Ba₂Ag₃InAl₄ (No. 115), neutral missing barium atom (V(Ba)), 30-atom cell, μi = μi(pure element) by r2SCAN+SOC (remark: doubtful: it includes the strain energy of another functional's geometry) => defect formation energy 3.36 eV
RbMgAuTe₂ (No. 12), neutral rubidium-on-gold antisite defect (Rb(Au)), 30-atom simulation cell by HSE06 => calculated widest gap near the Fermi level 2.520 eV, calculated gap between filled and empty levels 2.520 eV